Computed values

formula; space group; case; theory; remark; result
PdNiGe; P4/nmm; neutral He interstitial, 24-atom cell; r2SCAN meta-GGA; -; density of states within about 0.4 eV of the Fermi level 0.228 states/eV per atom
Al3 Co8 In3 Mn2; Pm; -; HSE06 hybrid DFT; -; "density of states within about 0.4 eV of the Fermi level 0.350 states/eV per atom; spin polarisation near the Fermi level -29.04 %; largest spin moment on one atom 3.810 μB"
Ge2 Se3 Sn1 Y6; P1̄; Sb atom occupying a Ge lattice site (Sb_Ge), 1 in 6; r2SCAN meta-GGA; -; density of states within about 0.4 eV of the Fermi level 0.187 states/eV per atom
Heusler ScAu₂Al; -; neutral Au monovacancy (V_Au), 32-atom cell; mBEEF; -; density of states within about 0.4 eV of the Fermi level 0.426 states/eV per atom
Mo2 Ta1 W5; Pbam; -; TM; -; density of states within about 0.4 eV of the Fermi level 0.442 states/eV per atom
C1 Ge2 La2 Ru2; C2/m; Y atom occupying a La lattice site (Y_La), 1 in 8; HSEsol; -; density of states within about 0.4 eV of the Fermi level 0.337 states/eV per atom
La2IrIn8; Cmmm; -; optB88-vdW; -; density of states within about 0.4 eV of the Fermi level 0.422 states/eV per atom
C1 Ti2; Fd3̄m; Ge atom occupying a Ti lattice site (Ge_Ti), 1 in 32; HISS; -; density of states within about 0.4 eV of the Fermi level 0.352 states/eV per atom
BaCaZn2Sn2; C2/m; -; DFT (PBEsol); -; density of states within about 0.4 eV of the Fermi level 0.285 states/eV per atom
A15 Cr; -; substitutional Lu impurity (Lu_Cr) (14-fold site), 3.12% Lu; r2SCAN meta-GGA; -; density of states within about 0.4 eV of the Fermi level 0.769 states/eV per atom
Hf1 In1 Pd2; P4/mmm; neutral Hf on the Pd site (Hf_Pd), 32-atom cell; HSE06 hybrid DFT; -; density of states within about 0.4 eV of the Fermi level 0.391 states/eV per atom
C1 Sc3 Si1; Pm3̄m; neutral Sc monovacancy (V_Sc), 40-atom cell; GAM; -; density of states within about 0.4 eV of the Fermi level 0.351 states/eV per atom
Hf1 Mo1 N6 Nb4; R3; Bi atom occupying a Hf lattice site (Bi_Hf), 1 in 4; DFT (PBEsol); -; density of states within about 0.4 eV of the Fermi level 0.232 states/eV per atom
B1 C1 Mo2 Ta1; Pmc2₁; -; rSCAN; -; density of states within about 0.4 eV of the Fermi level 0.488 states/eV per atom
Y3Pd2; P4/mbm; neutral Pd-on-Y antisite (4-fold site), 30-atom cell; r2SCAN meta-GGA; -; density of states within about 0.4 eV of the Fermi level 0.873 states/eV per atom
CaAuZnGa2; Imm2; neutral Au-on-Ga antisite (4-fold site), 25-atom cell; WC; -; density of states within about 0.4 eV of the Fermi level 0.395 states/eV per atom
Ag2 Co1 Ni2 Rh1; P1; -; r2SCAN meta-GGA; doubtful: it relaxed to a cell whose proportions differ from the given one's by over 8%; "density of states within about 0.4 eV of the Fermi level 0.823 states/eV per atom; spin polarisation near the Fermi level -59.37 %; largest spin moment on one atom 2.179 μB; energy of mixing from RhCo3Ag2 and RhNi3Ag2 in the Cm structure -7.422 meV/atom"
Nb2Pd; P4/nmm; Hf substituting for Nb (next to 13 Nb and 1 Pd), 1 in 16; rev-vdW-DF2; -; density of states within about 0.4 eV of the Fermi level 0.878 states/eV per atom
Bi3SeS3; P21/m; Sb substituting for Se, 1 in 4; HSE06 hybrid DFT; -; density of states within about 0.4 eV of the Fermi level 0.226 states/eV per atom
As3 Sb3 Sc10; P6̄2m; -; vdW-DF3-opt2; -; density of states within about 0.4 eV of the Fermi level 0.820 states/eV per atom
Ag1 Al3 Cu4; Pmma; -; r2SCAN meta-GGA; -; density of states within about 0.4 eV of the Fermi level 0.224 states/eV per atom
In6 Ir1; P4/mmm; Cu atom occupying an Ir lattice site (Cu_Ir), 1 in 4; HSE12s; -; density of states within about 0.4 eV of the Fermi level 0.418 states/eV per atom
LaScAu4In2; R-3m; Pd substituting for Au (14-fold site), 1 in 16; r2SCAN meta-GGA; -; density of states within about 0.4 eV of the Fermi level 0.447 states/eV per atom
Ba2Ga7Sn; P-4m2; neutral Ga vacancy (site 3 of 5), 30-atom cell; vdW-DF-cx; -; density of states within about 0.4 eV of the Fermi level 0.325 states/eV per atom